{"compound": "alpha-MgCl₂", "system": "free-standing 2D crystal, 4 monolayers", "method": "rSCAN", "ionization potential [eV]": 8.56}
{"compound": "scheelite YNbO₄", "method": "N12", "calculated widest DOS gap near the Fermi level EF [eV]": 3.963, "calculated energy of the lowest unoccupied state relative to the highest occupied state [eV]": 3.963, "experimental value": "YNbO4 (C2/c): band gap = 4.1 eV"}
{"compound": "La₄IrRh₃Au₂", "space_group": "Cm, no. 8", "method": "DFT-PBEsol", "V/N [Å^3/atom]": 22.3}
{"compound": "Ta₄PdIr₁₁", "space_group": "P4/mmm, no. 123", "system": "middle pair", "method": "mBEEF", "remark": "doubtful: it includes the strain energy of another functional's geometry", "energy change ΔE on forming the pair from isolated defects [eV]": 0.095}
{"compound": "Ti₂SbS", "space_group": "R3m, no. 160", "system": "neutral oxygen interstitial defect (Oᵢ), 52-site supercell", "method": "OFR2", "mean density of states in a window of roughly ±0.4 eV centred on EF [states/eV per atom]": 0.699}
{"compound": "WMo₁₀ (100)", "space_group": "C2/m, no. 12", "system": "14.3 Å thick", "method": "DFT-HSE06", "remark": "doubtful: it includes the strain energy of another functional's geometry", "specific surface energy [J/m²]": 3.50}
{"compound": "Sr₂Sb (100)", "space_group": "I4/mmm, no. 139", "system": "9.9 Å thick", "method": "DFT-r2SCAN", "mean nearest-neighbour (NN) spacing [Å]": 3.331, "film thickness (nucleus to nucleus) [Å]": 8.991, "minimum atomic pair distance r_min [Å]": 3.170}
{"compound": "MnFeAl₂", "system": "slab model of the (110) surface, film thickness ~8 Å", "method": "DFT-HSE06", "remark": "doubtful", "workfunction [eV]": 4.64}
{"compound": "ZrAuIn (110)", "space_group": "F4̄3m, no. 216", "system": "11.3 Å thick", "method": "PET-MAD-S 1.6 (machine-learned potential)", "specific surface energy [J/m²]": 1.60}
{"compound": "Pd₄Ni (001)", "space_group": "I4/mmm, no. 139", "system": "9.3 Å thick", "method": "PBEsol+DMFT", "max. long-lived d moment (PM state) [μB]": 0.714, "largest equal-time local magnetic moment of any d shell [μB]": 1.085, "quasiparticle mass enhancement 1/Z": 1.639}
{"compound": "IrPt", "space_group": "P4/nmm, no. 129", "system": "neutral iridium vacancy (V_Ir), 32-site supercell", "method": "DFT-r2SCAN", "average outward displacement of the defect's nearest neighbors [Å]": -0.051, "maximum atomic displacement in the host lattice [Å]": 0.078}
{"compound": "CoSn8", "space_group": "P-62m", "system": "(10-10) surface, 13.9 Å film", "method": "DFT-r2SCAN", "mean nearest-neighbour (NN) spacing [Å]": 2.810, "film thickness (nucleus to nucleus) [Å]": 11.73, "minimum atomic pair distance r_min [Å]": 2.677}
{"compound": "BaAg2Ga3", "space_group": "P6/mmm", "method": "DFT-r2SCAN", "bulk modulus K [GPa]": 62}
{"compound": "Sc₂Te", "space_group": "P4/nmm, no. 129", "method": "DFT-r2SCAN", "mean density of states in a window of roughly ±0.4 eV centred on EF [states/eV per atom]": 0.803}
{"compound": "Co₄CuGa₅ (110)", "space_group": "P4/mmm, no. 123", "system": "8.0 Å thick", "method": "r2SCAN+rVV10", "workfunction [eV]": 4.75}
{"compound": "tetragonal double perovskite Ba₂YTaO₆", "method": "r2SCAN+D3(BJ)-ATM", "V/N [Å^3/atom]": 15.0}
{"compound": "ordered Hf₀.₂₅Zr₀.₅Ti₀.₂₅N (010)", "space_group": "C2/m, no. 12", "system": "4.7 Å thick", "method": "DFT-r2SCAN", "specific surface energy [J/m²]": 2.93}
{"compound": "BaMnCO₃F₂", "space_group": "P6₃/m, no. 176", "system": "hydrogen on the oxygen site (H_O), 1 in every 18 substituted", "method": "DFT-PBEsol", "total spin magnetic moment of the cell [μB]": 29, "largest on-site spin moment [μB]": 4.210}
{"compound": "UBiTe", "space_group": "P4/nmm", "system": "(100) surface, 10.9 Å film", "method": "PBEsol+D4", "remark": "doubtful: it includes the strain energy of another functional's geometry", "specific surface energy [J/m²]": 1.07}
{"compound": "Y₃PtAu₂In₃", "space_group": "P6̄2m, no. 189", "method": "DFT-r2SCAN", "lattice parameter a [Å]": 7.733, "lattice constant c [Å]": 3.890, "crystallographic density Dx [g/cm³]": 9.893, "mean nearest-neighbour (NN) spacing [Å]": 2.903, "minimum atomic pair distance r_min [Å]": 2.779}
{"compound": "LaVO₄ (001)", "space_group": "I4₁/a, no. 88", "system": "8.9 Å thick", "method": "HISS+SOC", "ionization potential [eV]": 8.47}
{"compound": "VMoSb₄", "space_group": "Cm, no. 8", "system": "bismuth on the antimony site (Bi_Sb) (next to 2 Mo, 3 Sb and 1 V), 1 in every 24 substituted", "method": "DFT-r2SCAN", "lattice parameter a [Å]": 10.07, "b-axis length [Å]": 3.632, "lattice constant c [Å]": 8.116, "average nearest-neighbor distance at the 6-coordinate dopant site [Å]": 2.904, "relative change in volume per atom [%]": 0.603}
{"compound": "Hf₃Zr₃GaSb₂ (101̄0)", "space_group": "P6̄2m, no. 189", "system": "13.0 Å thick", "method": "DFT-HSE06", "calculated energy gap [eV]": 0.00}
{"compound": "Sr2CuO3", "space_group": "Immm", "system": "Ba substituting for Sr, 1 in 10", "method": "DFT-PBEsol", "substitutional energy [eV]": 0.52}
{"compound": "B7N5P2", "space_group": "R3m", "method": "DFT-HSE06", "mean density of states in a window of roughly ±0.4 eV centred on EF [states/eV per atom]": 0.033}
{"compound": "CaPdPtGe₂ (100)", "space_group": "P4/nmm, no. 129", "system": "8.6 Å thick", "method": "DFT-HSE06", "mean density of states in a window of roughly ±0.2 eV centred on EF [states/eV per atom]": 0.424}
{"compound": "FrNa2SbS4", "space_group": "I-42m", "system": "P substituting for Sb, 1 in 4", "method": "DFT-HSE06", "calculated widest DOS gap near the Fermi level EF [eV]": 3.188, "calculated energy of the lowest unoccupied state relative to the highest occupied state [eV]": 3.188}
{"compound": "Sn₂Si₄C₃Ge₃", "space_group": "P1, no. 1", "system": "neutral carbon vacancy (V_C) (next to 3 Si and 1 Sn), 24 atoms per supercell, pure elements as reference", "method": "DFT-PBEsol", "ΔEf [eV]": -0.26}
{"compound": "Sr₂CaPt₆PdB₂", "space_group": "C2/m, no. 12", "method": "DFT-r2SCAN", "lattice parameter a [Å]": 9.604, "b-axis length [Å]": 5.549, "lattice constant c [Å]": 8.363}
{"compound": "Mn2Co3Al", "space_group": "Cmmm", "method": "HISS", "mean density of states in a window of roughly ±0.2 eV centred on EF [states/eV per atom]": 0.403, "spin polarisation of the electronic states near the Fermi level [%]": -41.61, "largest on-site spin moment [μB]": 3.718}
{"compound": "Zr2Co2Cu", "space_group": "P4/mbm", "method": "r2SCAN+rVV10", "heat of formation [eV/atom]": -0.11}
{"compound": "Hf₂TiN (100)", "space_group": "Immm, no. 71", "system": "11.3 Å thick", "method": "DFT-PBEsol", "specific surface energy [J/m²]": 2.63}